Computed values

ωB97X-D3(BJ) gives the gas-phase protolysis WH2Cp2 + HI → WHCp2I + H2 a length of the newly formed W–I bond in the first product of 2.77 angstrom, a Mayer bond order of the new W-I bond in the first product of 0.82, a Hirshfeld charge q(W) in the first product of 0.23 e, a length of the hydrogen–hydrogen bond formed in the second reaction product of 0.76 angstrom and a Mayer bond order of the new H-H bond in the second product of 1.00.
ωB97X-D3(BJ) predicts that the gas-phase ligand exchange WCl6 + SiH2I2 → WCl5I + SiH2ClI has a length of the newly formed W–I bond in the first product of 2.61 angstrom, a Mayer bond order of the new W-I bond in the first product of 1.24, a Hirshfeld charge q(W) in the first product of 0.53 e, a distance between the newly bonded Si and Cl atoms in the second product of 2.04 angstrom, a Mayer bond order of the new Si-Cl bond in the second product of 1.18 and a q(Si) (Hirshfeld, second product) of 0.30 e.